Simulation summary

Calculations on Mn₂Sn₂O₅ [P1̄, #2] with r²SCAN+U+rVV10 yield a mass density of 5.77 g/cm^3 and an E_hull (compound itself excluded from the hull) of 29 meV atom⁻¹.